DFT results

[HSE] C (space group Fd-3m, #227), O–O defect pair (OC–OC), charge -1, spin 1/2, about Cs symmetry, nucleus: C with 3 C at 1.48 to 1.49 Å, with the most spin: A_iso(¹³C) = 188 MHz, ¹³C anisotropic hyperfine parameter b (A∥ = a + 2b) = 74.1 MHz, N↑ − N↓ in the atom's Voronoi cell = 0.631 electrons, site-projected net spin of s character (PAW sphere) = 0.039 electrons, p contribution to the site's PAW-sphere spin magnetisation = 0.406 electrons
[DD-PBE0 on HSE06 geometries] zinc-blende SiC, W atom occupying a Si lattice site (WSi), 3C polytype, charge +1, spin 1/2, about D2d symmetry, nucleus: C with 4 Si at 1.87 to 1.89 Å, 4.77 Å from the atom with the most spin, mean of 8 alike: A_iso(¹³C) = 3.87 MHz, ¹³C anisotropic hyperfine parameter b (A∥ = a + 2b) = 0.42 MHz, N↑ − N↓ in the atom's Voronoi cell = 0.004 electrons